Computed values

AlHfZn in I4mm, in the unit cell of MgHfZn by r2SCAN meta-GGA → electron-phonon resistivity at 300 K 27.6 μΩ·cm